DFT results

Compound & Space group & System & Functional & Remark & Result \\
\hline
zinc-blende GeSi & - & Zr incorporated on the Ge sublattice, ordered model, neutral, Zr relaxed off the site & r²SCAN + T-matrix and Boltzmann transport & this method missed its lab check; the real, disordered material conducts heat much less well & lattice thermal conductivity at 300 K for a defect concentration of 1 × 10¹⁷ cm⁻³ 127 W m⁻¹ K⁻¹; κL at 300 K with 1 × 10¹⁸ defects/cm³ 122 W m⁻¹ K⁻¹; lattice thermal conductivity (LTC) with 1 × 10^19 defects/cm^3 at T = 300 K 93.4 W m⁻¹ K⁻¹; kph (300 K, defect conc. 1e20 cm⁻³) 42.4 W m⁻¹ K⁻¹; κL at 300 K with 1 × 10²¹ defects/cm³ 14.2 W m⁻¹ K⁻¹ \\
alpha-germanium & - & substitutional Cd impurity, charge -2, no free-carrier scattering, 1e20 defects/cm³ & r²SCAN + T-matrix and Boltzmann transport & this method missed its lab check on dopants that give free carriers & LTC at 300 K with the defect modelled solely by its mass difference ΔM 54.7 W m⁻¹ K⁻¹; lattice thermal conductivity at 300 K with defect scattering from force-constant changes only 39.2 W m⁻¹ K⁻¹ \\
m-hafnium dioxide & - & Li incorporated on the Hf sublattice, charge -3, no free-carrier scattering, 1e20 defects/cm³, averaged over directions & HSE06 (partly with r²SCAN force constants) + T-matrix and Boltzmann transport & the same calculation in r2SCAN missed its lab check on dopants that give free carriers; the defect's scattering is probably a little low; the host's anharmonic force constants fit less well than usual; rough, as an atom is too loosely held to be harmonic & lattice thermal conductivity at 300 K with defect scattering from force-constant changes only 8.36 W m⁻¹ K⁻¹ \\
wurtzite GaN & P63mc & P on Ga's site, charge +2, no free-carrier scattering, 1e20 defects/cm³, averaged over directions & PBEsol (partly with r²SCAN force constants) + T-matrix and Boltzmann transport & the same calculation in r2SCAN missed its lab check on dopants that give free carriers & LTC at 300 K with the defect modelled solely by its mass difference ΔM 170 W m⁻¹ K⁻¹ \\
BN & F-43m & Fe on B's site, neutral, 5 unpaired electrons, 1e20 defects/cm³ & HSE06 (partly with r²SCAN force constants) + T-matrix and Boltzmann transport & the same calculation in r2SCAN missed its lab check; leaves out scattering by the defect's spin or reorientation & LTC at 300 K with the defect modelled solely by its mass difference ΔM 407 W m⁻¹ K⁻¹; lattice thermal conductivity at 300 K with defect scattering from force-constant changes only 479 W m⁻¹ K⁻¹ \\
beta-gallia & - & Li incorporated on the Ga sublattice, tetrahedral Ga site, charge -2, no free-carrier scattering, 1e20 defects/cm³, averaged over directions & r²SCAN + T-matrix and Boltzmann transport & this method missed its lab check on dopants that give free carriers; the defect's scattering is probably a little low; the change in the bonds probably reaches beyond the atoms calculated & phonon thermal conductivity at 300 K with mean free paths limited to 20 nm by boundary scattering 5.47 W m⁻¹ K⁻¹; phonon thermal conductivity at 300 K with mean free paths limited to 100 nm by boundary scattering 8.82 W m⁻¹ K⁻¹; phonon thermal conductivity at 300 K with mean free paths limited to 1000 nm by boundary scattering 13.5 W m⁻¹ K⁻¹ \\
3C-SiC & F-43m & Ru on Si's site, neutral, 1e20 defects/cm³ & r²SCAN + T-matrix and Boltzmann transport & this method missed its lab check; may not be converged in the phonon mesh & LTC at 300 K with the defect modelled solely by its mass difference ΔM 226 W m⁻¹ K⁻¹; lattice thermal conductivity at 300 K with defect scattering from force-constant changes only 351 W m⁻¹ K⁻¹ \\
IGZO & R3m, no. 160 & vanadium incorporated on the Ga sublattice, ordered model, charge +2, no free-carrier scattering, 1e20 defects/cm³ & HSE06 (partly with r²SCAN force constants) + T-matrix and Boltzmann transport & the same calculation in r2SCAN missed its lab check on dopants that give free carriers; the defect's scattering is probably a little low; the real, disordered material conducts heat much less well & lattice thermal conductivity perpendicular to the c axis at 300 K 24.8 W m⁻¹ K⁻¹; lattice thermal conductivity along the c axis at 300 K 18.4 W m⁻¹ K⁻¹ \\
zinc-blende aluminium arsenide & - & B incorporated on the As sublattice, charge -2, no free-carrier scattering, 1e20 defects/cm³ & r²SCAN + T-matrix and Boltzmann transport & this method missed its lab check on dopants that give free carriers & LTC at 300 K with the defect modelled solely by its mass difference ΔM 58.2 W m⁻¹ K⁻¹ \\
carbon & Fd3̄m, no. 227 & substitutional Mg impurity, charge +1, 3 unpaired electrons, no free-carrier scattering, 1e20 defects/cm³ & PBEsol (partly with r²SCAN force constants) + T-matrix and Boltzmann transport & the same calculation in r2SCAN missed its lab check on dopants that give free carriers; leaves out scattering by the defect's spin or reorientation; from a small supercell, whose images affect the defect strongly & phonon thermal conductivity at 300 K with mean free paths limited to 20 nm by boundary scattering 63.8 W m⁻¹ K⁻¹; phonon thermal conductivity at 300 K with mean free paths limited to 100 nm by boundary scattering 173 W m⁻¹ K⁻¹; phonon thermal conductivity at 300 K with mean free paths limited to 1000 nm by boundary scattering 338 W m⁻¹ K⁻¹ \\
zinc-blende gallium(III) phosphide & F4̄3m, no. 216 & Sn incorporated on the Ga sublattice, charge +1, no free-carrier scattering, 1e20 defects/cm³ & HSE06 (partly with r²SCAN force constants) + T-matrix and Boltzmann transport & the same calculation in r2SCAN missed its lab check on dopants that give free carriers; the defect's scattering is probably a little low & lattice thermal conductivity at 300 K with defect scattering from force-constant changes only 104 W m⁻¹ K⁻¹ \\
wurtzite aluminium nitride & - & Zr incorporated on the Al sublattice, charge +1, no free-carrier scattering, averaged over directions & r²SCAN + T-matrix and Boltzmann transport & this method missed its lab check on dopants that give free carriers; the defect's scattering is probably a little low & lattice thermal conductivity at 300 K for a defect concentration of 1 × 10¹⁷ cm⁻³ 343 W m⁻¹ K⁻¹; κL at 300 K with 1 × 10¹⁸ defects/cm³ 331 W m⁻¹ K⁻¹; lattice thermal conductivity (LTC) with 1 × 10^19 defects/cm^3 at T = 300 K 269 W m⁻¹ K⁻¹; kph (300 K, defect conc. 1e20 cm⁻³) 141 W m⁻¹ K⁻¹; κL at 300 K with 1 × 10²¹ defects/cm³ 45.0 W m⁻¹ K⁻¹ \\
c-indium sesquioxide & - & Pt incorporated on the In sublattice, S6-symmetric In site, charge +1, no free-carrier scattering, 1e20 defects/cm³ & HSE06 (partly with r²SCAN force constants) + T-matrix and Boltzmann transport & the same calculation in r2SCAN missed its lab check on dopants that give free carriers; the defect's scattering is probably a little low & phonon thermal conductivity at 300 K with mean free paths limited to 20 nm by boundary scattering 3.65 W m⁻¹ K⁻¹; phonon thermal conductivity at 300 K with mean free paths limited to 100 nm by boundary scattering 5.96 W m⁻¹ K⁻¹; phonon thermal conductivity at 300 K with mean free paths limited to 1000 nm by boundary scattering 9.78 W m⁻¹ K⁻¹ \\
aluminium antimonide & F4̄3m, no. 216 & H at an interstitial site, charge -1, no free-carrier scattering & PBEsol (partly with r²SCAN force constants) + T-matrix and Boltzmann transport & the same calculation in r2SCAN missed its lab check on dopants that give free carriers; the defect's scattering is probably a little low & lattice thermal conductivity at 300 K for a defect concentration of 1 × 10¹⁷ cm⁻³ 40.7 W m⁻¹ K⁻¹; κL at 300 K with 1 × 10¹⁸ defects/cm³ 40.3 W m⁻¹ K⁻¹; lattice thermal conductivity (LTC) with 1 × 10^19 defects/cm^3 at T = 300 K 36.7 W m⁻¹ K⁻¹; kph (300 K, defect conc. 1e20 cm⁻³) 23.4 W m⁻¹ K⁻¹; κL at 300 K with 1 × 10²¹ defects/cm³ 9.90 W m⁻¹ K⁻¹ \\
zinc-blende InAs & F-43m & Zr on In's site, charge +1, no free-carrier scattering, 1e20 defects/cm³ & PBEsol (partly with r²SCAN force constants) + T-matrix and Boltzmann transport & the same calculation in r2SCAN missed its lab check on dopants that give free carriers; the defect's scattering is probably a little low; the host's gap nearly or wholly closes in this functional & lattice thermal conductivity at 300 K with defect scattering from force-constant changes only 12.2 W m⁻¹ K⁻¹ \\
corundum (aluminium oxide) & - & Be incorporated on the Al sublattice, charge -1, Be relaxed off the site, no free-carrier scattering, 1e20 defects/cm³, averaged over directions & HSE06 (partly with r²SCAN force constants) + T-matrix and Boltzmann transport & the same calculation in r2SCAN missed its lab check on dopants that give free carriers; the defect's scattering is probably a little low & lattice thermal conductivity at 300 K with defect scattering from force-constant changes only 32.4 W m⁻¹ K⁻¹ \\
rutile germanium oxide & - & Al incorporated on the Ge sublattice, charge -1, no free-carrier scattering, 1e20 defects/cm³, averaged over directions & r²SCAN + T-matrix and Boltzmann transport & this method missed its lab check on dopants that give free carriers; the defect's scattering is probably a little low & phonon thermal conductivity at 300 K with mean free paths limited to 20 nm by boundary scattering 14.4 W m⁻¹ K⁻¹; phonon thermal conductivity at 300 K with mean free paths limited to 100 nm by boundary scattering 26.2 W m⁻¹ K⁻¹; phonon thermal conductivity at 300 K with mean free paths limited to 1000 nm by boundary scattering 40.4 W m⁻¹ K⁻¹ \\
rutile stannic oxide & - & In incorporated on the Sn sublattice, charge -1, no free-carrier scattering, 1e20 defects/cm³, averaged over directions & HSE06 (partly with r²SCAN force constants) + T-matrix and Boltzmann transport & the same calculation in r2SCAN missed its lab check on dopants that give free carriers; the defect's scattering is probably a little low & phonon thermal conductivity at 300 K with mean free paths limited to 20 nm by boundary scattering 11.7 W m⁻¹ K⁻¹; phonon thermal conductivity at 300 K with mean free paths limited to 100 nm by boundary scattering 22.5 W m⁻¹ K⁻¹; phonon thermal conductivity at 300 K with mean free paths limited to 1000 nm by boundary scattering 35.7 W m⁻¹ K⁻¹ \\
wurtzite beryllia & P6₃mc, no. 186 & N incorporated on the O sublattice, neutral, 1 unpaired electron, averaged over directions & HSE06 (partly with r²SCAN force constants) + T-matrix and Boltzmann transport & the same calculation in r2SCAN missed its lab check; leaves out scattering by the defect's spin or reorientation & lattice thermal conductivity at 300 K for a defect concentration of 1 × 10¹⁷ cm⁻³ 382 W m⁻¹ K⁻¹; κL at 300 K with 1 × 10¹⁸ defects/cm³ 378 W m⁻¹ K⁻¹; lattice thermal conductivity (LTC) with 1 × 10^19 defects/cm^3 at T = 300 K 349 W m⁻¹ K⁻¹; kph (300 K, defect conc. 1e20 cm⁻³) 222 W m⁻¹ K⁻¹; κL at 300 K with 1 × 10²¹ defects/cm³ 76.3 W m⁻¹ K⁻¹ \\
zinc-blende aluminium phosphide & F4̄3m, no. 216 & W incorporated on the Al sublattice, charge +1, 2 unpaired electrons, no free-carrier scattering, 1e20 defects/cm³ & PBEsol (partly with r²SCAN force constants) + T-matrix and Boltzmann transport & the same calculation in r2SCAN missed its lab check on dopants that give free carriers; the defect's scattering is probably a little low; leaves out scattering by the defect's spin or reorientation & lattice thermal conductivity at 300 K with defect scattering from force-constant changes only 65.8 W m⁻¹ K⁻¹ \\
diamond cubic elemental silicon & Fd3̄m, no. 227 & substitutional Tl impurity, charge -1, no free-carrier scattering, 1e20 defects/cm³ & PBEsol (partly with r²SCAN force constants) + T-matrix and Boltzmann transport & the same calculation in r2SCAN missed its lab check on dopants that give free carriers & LTC at 300 K with the defect modelled solely by its mass difference ΔM 49.7 W m⁻¹ K⁻¹; lattice thermal conductivity at 300 K with defect scattering from force-constant changes only 97.9 W m⁻¹ K⁻¹ \\
wurtzite zinc(II) oxide & - & Mo incorporated on the Zn sublattice, charge +4, no free-carrier scattering, 1e20 defects/cm³ & HSE06 (partly with r²SCAN force constants) + T-matrix and Boltzmann transport & the same calculation in r2SCAN missed its lab check on dopants that give free carriers; the defect's scattering is probably a little low; the change in the bonds probably reaches beyond the atoms calculated; rough, as an atom is too loosely held to be harmonic & lattice thermal conductivity perpendicular to the c axis at 300 K 18.8 W m⁻¹ K⁻¹; lattice thermal conductivity along the c axis at 300 K 18.7 W m⁻¹ K⁻¹ \\
zinc-blende indium(III) phosphide & - & Sn incorporated on the P sublattice, charge -1, no free-carrier scattering, 1e20 defects/cm³ & PBEsol (partly with r²SCAN force constants) + T-matrix and Boltzmann transport & the same calculation in r2SCAN missed its lab check on dopants that give free carriers & LTC at 300 K with the defect modelled solely by its mass difference ΔM 28.6 W m⁻¹ K⁻¹ \\
zinc-blende GaAs & F-43m & S on As's site, charge +1, no free-carrier scattering, 1e20 defects/cm³ & HSE06 (partly with r²SCAN force constants) + T-matrix and Boltzmann transport & the same calculation in r2SCAN missed its lab check on dopants that give free carriers & LTC at 300 K with the defect modelled solely by its mass difference ΔM 41.8 W m⁻¹ K⁻¹ \\
beta-trisilicon tetranitride & - & nitrogen vacancies, 2c (on the threefold axis) N site, charge +1, no free-carrier scattering, 1e20 defects/cm³ & PBEsol (partly with r²SCAN force constants) + T-matrix and Boltzmann transport & the same calculation in r2SCAN missed its lab check on dopants that give free carriers; the defect's scattering is probably a little low; this method makes the pure crystal's conductivity far too high; a lower structure may have been missed; this charge state may not be the stable one & lattice thermal conductivity perpendicular to the c axis at 300 K 63.3 W m⁻¹ K⁻¹; lattice thermal conductivity along the c axis at 300 K 138 W m⁻¹ K⁻¹ \\
c-boron monophosphide & - & O incorporated on the P sublattice, neutral, 1 unpaired electron, 1e20 defects/cm³ & r²SCAN + T-matrix and Boltzmann transport & this method missed its lab check; leaves out scattering by the defect's spin or reorientation & phonon thermal conductivity at 300 K with mean free paths limited to 20 nm by boundary scattering 28.4 W m⁻¹ K⁻¹; phonon thermal conductivity at 300 K with mean free paths limited to 100 nm by boundary scattering 68.6 W m⁻¹ K⁻¹; phonon thermal conductivity at 300 K with mean free paths limited to 1000 nm by boundary scattering 138 W m⁻¹ K⁻¹ \\